First-principles data

The reaction Si-CH3 + HCl → Si-Cl + CH4 of one molecule with one Si-CH3 bond in organosilicate glass (SiCOH) with one methyl group to three Si (modelled as Si30C10O55H30) (at one 1.84 Å bond picked for a low product, with the attacked Si bonded to 3 O and 1 C, and the leaving C to 3 H and 1 Si at angles of 111°, 111° and 111° to the bond, before the molecule comes) was studied in r²SCAN+rVV10 (remark: the glass is a bond-switching model), where its atoms-in-molecules (AIM) charge on the Si undergoing attack equals 3.16 e and its q$_{Bader}$(leaving C) equals -0.76 e.
Within optB88-vdW//r²SCAN+rVV10, HfCl4 adsorbed on a full inhibitor layer of ethanol (bound by EtOH → C2H5O* + ½ H2; 5.7 per nm²) on bare Ru(0001) (1.57 nm² cell) (remark: not checked against measurements; it binds more strongly between the inhibitors) is found to have an energy change on adsorption of the intact molecule (negative if bound) of -0.32 eV.
the gas-phase dissociative electron attachment e⁻ + Zr(MeCp)2 → Zr(MeCp)⁻ + MeCp was studied in r²SCAN-D4//ωB97X-D3(BJ) (remark: not checked against measurements), where its thermodynamic threshold (T = 0 K) equals 3.86 eV.
Within r²SCAN, O$_2$ as a molecular interstitial in an amorphous oxide with cation composition In:Zn = 1:2 (at a site beside a void where it rests at charge 0 as a triplet O2 molecule, with O bonded to no metal, and O bonded to Zn at 2.34 Å, Zn at 2.44 Å, Fermi level at the conduction band minimum, against O2 gas) (remark: a learned potential made the glass; not checked against measurements, and a related check on crystals missed; without dispersion; one site in one model; in a larger cell the conduction band may take its electrons) is found to have a defect formation energy E^f[X^q] for q = -2 of 0.54 eV.
Within r²SCAN+rVV10, B-doped rocksalt AlN with 20.8% of the cation sites substituted (unstressed, disorder represented by a single Al$_{38}$B$_{10}$N$_{48}$ quasirandom cell) is found to have an average Bader charge of Al of 2.54 e, an average Bader charge of B of 2.26 e and an average Bader charge of N of -2.48 e.
Within r²SCAN + Boltzmann transport with a constant mean free path, tetragonal HfV$_2$H$_4$ (I4$_1$/a) (relaxed using the r2SCAN functional) (remark: this method missed its lab check; the bands' parts of the mean Hall coefficient nearly cancel, so unequal scattering could change even its sign) is found to have a low-field Hall coefficient R$_0$ for H ∥ a at T = 295 K of 1.22 ×10⁻¹⁰ m³/C, a normal Hall coefficient at 295 K in a weak magnetic field parallel to c (negative for n-type conduction) of -3.36 ×10⁻¹⁰ m³/C and an ordinary Hall coefficient R$_0$ in the weak-field limit at 295 K, averaged over directions (negative for electron-like carriers) of -0.308 ×10⁻¹⁰ m³/C.
a shorted capacitor of polar (Pca21) ZrO2 (001) between Mo-ended MoN(0001) electrodes (8 cation planes thick, NiAs-type MoN strained to fit the film, abrupt single-domain model, polarization counted from cubic fluorite) was studied in PBEsol with a finer k-mesh on r²SCAN+rVV10 geometries (remark: the same calculation in r2SCAN+rVV10 missed its lab check; the electrode is strained by up to 7.6%; includes any change in the interface's bonding), where its Δφ$_{Bn}$ on switching P from pointing toward the electrode to pointing away from it equals -0.66 eV.
The etch step (*O)3SiCl + HF(g) + HF(g) → (*O)3SiF + HCl(g) + HF(g) (HF replacing Cl, with a second HF as the proton's relay) on SiO$_2$(101) (α-cristobalite, 4.9 Cl/nm²) (1.63 nm² surface cell) was studied in r²SCAN+rVV10, where its lower limit for the imaginary reaction-coordinate frequency of the activated complex equals 265 cm⁻¹.
Within r²SCAN, the (111) coherent twin boundary in cubic zinc sulphide (F$\bar{4}$3m) (rotation twin, n = 10×10²⁰ cm⁻³) is found to have an excess volume per unit fault area, ΔV/A of 0.012 Å.
cubic Li$_2$AuTl (F$\bar{4}$3m) (relaxed using the r2SCAN functional) was studied in r²SCAN with spin–orbit coupling + Boltzmann transport with a constant relaxation time (remark: the same calculation in r2SCAN missed its lab check on Hall coefficients for a constant mean free path; the lattice has imaginary phonons at 295 K in one or more functionals), where its ordinary Hall coefficient R$_0$ in the weak-field limit at 295 K (negative for electron-like carriers) equals 1.18 ×10⁻¹⁰ m³/C.
Within r²SCAN+rVV10, the reaction Mg(HCOO)* + HCOOH(g) → Mg(HCOO)2* + H* (on O) at a top Mg atom (originally bonded to 5 O) on MgO(100) at zero adsorbate coverage (1.41 nm² surface cell) (remark: not checked against measurements; a state may be metastable) is found to have a reaction energy for uptake of the ligand of -0.92 eV.
Within binary-encounter-Bethe (BEB) theory on Hartree-Fock orbitals with an ωB97M-V threshold, gaseous Si(iBu)F2 (name: difluoro(isobutyl)silicon) (remark: not checked against measurements) is found to have an electron-impact TICS at 70 eV of 14.2 Å², an electron-impact TICS at 100 eV of 14.2 Å², an electron-impact TICS at 200 eV of 11.7 Å², an electron-impact TICS at 500 eV of 7.11 Å² and an electron-impact TICS at 1000 eV of 4.37 Å².